r2SCAN gives HgAu2O4 in I41/a, #88 a shear modulus of 37 GPa and a Young's modulus of 99 GPa.
r2SCAN predicts that Ti2Tc in I4/mmm, #139 has a shear modulus of 67.6 GPa and a Young's modulus of 177 GPa.
r2SCAN gives Th2Zr3Si4 in P21/c, #14 a shear modulus of 76 GPa and a Young's modulus of 188 GPa.
r2SCAN predicts that ErNb4C5 in P63/mmc, #194 has a shear modulus of 180 GPa and a Young's modulus of 441 GPa.
r2SCAN gives ErNb3C4 in R-3m, #166 a shear modulus of 189 GPa and a Young's modulus of 458 GPa.
r2SCAN gives ScReB2 in Pnma a shear modulus of 151.2 GPa and a Young's modulus of 374 GPa.
r2SCAN gives MgBeF4 in I41/a a shear modulus of 41.5 GPa and a Young's modulus of 109 GPa.
PBEsol gives Pt2CuZn in Fm-3m, #225 a shear modulus of 66 GPa and a Young's modulus of 180 GPa.
r2SCAN+rVV10 gives ordered NaIn0.5Ga0.5S2 in I-4, #82 a shear modulus of 9.5 GPa and a Young's modulus of 26.1 GPa.
r2SCAN predicts that Mg2ZnF6 in P321, #150 has a shear modulus of 48.4 GPa and a Young's modulus of 125 GPa.
r2SCAN predicts that Ba6CdSn3Nb2O18 in P-3m1, #164 has a shear modulus of 84 GPa and a Young's modulus of 211 GPa.
r2SCAN gives BaHgSn in P63/mmc a shear modulus of 25 GPa and a Young's modulus of 60 GPa.